Formula, Space group, Functional, Mean atomic volume [A^3/atom]
BaLaInHfO6, Pc, r²SCAN, 14.3